Calculated properties

We ran r2SCAN meta-GGA on the Si_{Al}–Cl_{O} complex in sapphire (Al2O3) (charge-state-specific ground-state geometry) (remark: not checked against measurements) and found that its charge-state transition level (0/−) referenced to the VBM is 6.35 eV, its pressure coefficient of ε(0/-1) − EV is 22 meV/GPa and its shift per unit pressure of the (0/-1) trap depth measured from the conduction band edge, EC − ET is 27 meV/GPa.
When the H_{i}–S_{N} complex in wurtzite GaN (spin-polarized, total moment 1 μB at charge state +1 and 0 μB at charge state 0, not the lowest-energy structure but a metastable one at charge state +1) is calculated with r2SCAN meta-GGA (remark: one charge is never the lowest (negative U); the pair isn't bound at some charges; such energies were too low in their lab check), the Eem^vert (e⁻ capture, initial q = +1) is 0.66 eV, the vertical optical transition energy for electron ionization at q = 0 is 2.24 eV, the vertical emission energy for radiative hole capture at charge state 0 is 0.13 eV and the E_abs for hole photoemission to the valence band from q = +1 (vertical) is 1.70 eV.
We ran optB88-vdW//rev-vdW-DF2 on CH3O adsorbed on Ir(211) with a precoverage of 9.1 CO nm⁻² (slab area 1.09 × 10⁻¹⁴ cm² per cell) (remark: the same calculation in rev-vdW-DF2 missed its lab check on clean surfaces) and found that its formation energy taking CH4(g), H2O(g) and H2(g) as reference states is 1.33 eV and its E_ads − E_ads(clean surface), positive if weaker is 1.15 eV.
When the reaction Al(CH3CH(CH2)CH3)2* + ZrCp2Cl2* → Al(CH3CH(CH2)CH3)2Cl* + ZrCp2Cl* on Al-terminated D023-ZrAl3(110) is calculated with r2SCAN+rVV10//rev-vdW-DF2 (remark: this method puts whole depositions too far uphill), the ΔE_rxn (species adsorbed separately) is -0.39 eV.
When Rh migration by the interstitial mechanism in Ti2N (P42/mnm) is calculated with r2SCAN meta-GGA (remark: not checked against measurements), the diffusion barrier along [001] is 0.38 eV, the migration barrier in all three dimensions is 2.25 eV and the dissolution energy of Rh at the rate-limiting saddle point (reference: bulk rhodium) is 3.94 eV.
When palladium diffusion via vacancies in C1 W2 (P-31m) (substituting for W, as a complex with a vacant W site) is calculated with r2SCAN meta-GGA (remark: not checked against measurements), the Eb(solute–vacancy), with Eb > 0 for attraction is 0.27 eV.
We ran PBEsol on r2SCAN geometries on Ta-site Bi in amorphous Ir45Ta55 (avg. over sites) (remark: not checked against measurements; a learned potential made the glass; only 2 sites gave a value) and found that its E_sub (vs. bulk Bi and bulk Ta) is 2.41 eV.
We ran binary-encounter-Bethe (BEB) theory on Hartree-Fock orbitals with an ωB97M-V threshold on gaseous ReBr5 (name: rhenium pentabromide) (remark: not checked against measurements; its ionization threshold is unsure) and found that its total electron ionization cross section at 10 eV is 0.151 Å², its total electron ionization cross section at 12 eV is 1.08 Å² and its total electron ionization cross section at 15 eV is 4.24 Å².
We ran ωB97M-V/SMD//B3LYP-D4 on the aqueous cleavage of the Si-N bond of Si(OH)3-NHSiH3 (a cluster model of silicon nitride) by H3PO4 (1 further explicit water, etchant at 1 mol/L, associative path) (remark: this method missed its lab check; the change with temperature is unreliable; ωB97M-V's Si-N barriers are far below those from measured etch rates) and found that its largest free energy barrier at 80 °C measured from the reactants or any preceding minimum is 45.4 kJ/mol, its log10 of the pseudo-first-order Eyring rate constant per bond in s⁻¹ at 80 °C and 1 mol/L etchant is 6.2, its largest free energy barrier at 160 °C measured from the reactants or any preceding minimum is 61.7 kJ/mol and its log10 of the pseudo-first-order Eyring rate constant per bond in s⁻¹ at 160 °C and 1 mol/L etchant is 5.5.
When an O atom (bonded to 2 Ga and 1 Zn; 3.00 Å from the defect) at interstitial H (charge +1; as a hydroxyl; nearest metals Ga at 2.4 Å, Ga at 2.4 Å, Zn at 2.5 Å, Zn at 2.6 Å and Zn at 2.9 Å) in amorphous Ga-Zn oxide (Ga:Zn = 1:1) is calculated with LAK on r2SCAN geometries (remark: such values missed their lab check; a learned potential made the glass), the ¹⁷O NMR quadrupolar coupling parameter C_Q is -5.20 MHz.
We ran PBEsol ΔSCF on r2SCAN+rVV10 geometries on a surface Hf atom (bonded to 6 O, and to O of the adsorbate; 3.0 Å below the adsorbate-free surface's top heavy atom) beside the adsorbed product of the step O-Hf(C5H5)(NMe2)2* + H2O → O-Hf(C5H5)(NMe2)(OH)* + HNMe2 (earlier: HfCp(NMe2)3 binds at O-H and loses NMe2 as HNMe2) on non-crystalline HfO2 carrying 6.7 OH per nm² of surface (adsorbed at an areal density of 0.84/nm²) (remark: its lab check passed, but had no case like this; one small patch, and a learned potential made the glass; its calibration, in a metal, may not carry over; the product may have lower forms; less sure for a transition metal in a compound) and found that its BE(Hf 4f7/2) relative to E_vac of the surface prior to adsorption (single-line experimental calibration) is 20.63 eV.
When the reaction Ni(CH2CHCH2)(Cp)* → Ni(CH2CCH2)(Cp)* + H* on Si-terminated NiSi2(111) precovered with 5.2 CH3 per nm² (1.15 nm² cell) is calculated with rev-vdW-DF2 (remark: DFT didn't follow the whole path), the C–H distance in the transition state, breaking bond is 1.49 Å, the modulus of the imaginary harmonic frequency of the transition structure on a rigid slab is 1069 1/cm, the net Bader charge of the adsorbate at the transition state is -0.84 e and the zero-point energy correction to the forward activation energy is -0.21 eV.
We ran LAK on r2SCAN geometries on an O atom (bonded to 1 In, 2 Ga and 1 Zn; 3.67 Å from the defect) at interstitial H (charge -1; as H on metal; nearest metals Ga at 1.9 Å, Ga at 2.0 Å, In at 2.0 Å, Zn at 2.6 Å and In at 3.3 Å) in a-In–Ga–Zn–O with cation ratio In:Ga:Zn = 2:3:1 (remark: such values missed their lab check; a learned potential made the glass; usually not the lowest form at this charge) and found that its ¹⁷O NMR quadrupolar coupling parameter C_Q is 3.77 MHz.
We ran rev-vdW-DF2 on the band of the O-H stretch of weakly hydrogen-bonded OH bonded to Si (the higher in wavenumber of 2 such; 2 modes per cell) at the reacting site before the step O-SiMe3* + AlCl3 → O-AlCl2* + SiMe3Cl (earlier: SiMe3(NMe2) binds at O-H and loses NMe2 as HNMe2) on alpha-cristobalite SiO2 (101) surface carrying 4.9 × 10¹⁴ single silanols/cm² (computational cell 1.6 nm² in area) and found that its avg. bond length (stretching bonds) is 0.977 Å.
We ran harmonic transition-state theory on rev-vdW-DF2 on the elementary step Al(CH3)2Cl2* + NiCl* → Al(CH3)Cl2* + Ni(CH3)Cl* on Al-terminated Ni2Al3(10-11) (remark: this method missed its lab check on barriers; the saddle is only one stage's, and another may be higher; DFT didn't follow the whole path) and found that its log₁₀(k1/s⁻¹), forward step, per site with θ = 1 for each adsorbed reactant, T = 200 °C is 8.6, its log₁₀(k1/s⁻¹), forward step, per site with θ = 1 for each adsorbed reactant, T = 300 °C is 9.2, its log₁₀(k1/s⁻¹), forward step, per site with θ = 1 for each adsorbed reactant, T = 400 °C is 9.7 and its log10 kb (s⁻¹ per site, unit coverages) at 300 °C is 6.2.
When cluster of 6 Zn atoms on Ag(111) (lowest-energy structure found, unreacted with the surface) is calculated with GGA-PBEsol (remark: the same calculation in r2SCAN+rVV10 missed its lab check), the cluster binding energy per atom vs. separated adatoms on the surface (positive = bound) is 0.24 eV, the detachment energy of one atom to an isolated adatom is 0.47 eV, the formation energy per atom relative to the bulk metal is 0.23 eV, the Eb = (E_slab + n E_atom − E_cluster/slab)/n is 1.35 eV, the fragmentation energy, N → 4 + 2 atoms, both fragments adsorbed is 0.84 eV and the fragmentation energy, N → 3 + 3 atoms, both fragments adsorbed is 0.60 eV.